Computed values

At the GGA-PBEsol level, Mn2FeIn (F-43m) (remark: not the ground state) shows a ΔEf of 0.34 eV/atom.
At the vdW-DF2 level, BaLaV2O5 (P4/mmm) (remark: doubtful: it includes the strain energy of another functional's geometry) shows a ΔEf of -3.00 eV/atom.
According to SCAN, Mg6SnS8 (Fm-3m) (remark: doubtful: it includes the strain energy of another functional's geometry) has a ΔEf of -1.45 eV/atom.
According to BLYP, ZrTiPt (P4/nmm) has a ΔEf of -0.74 eV/atom.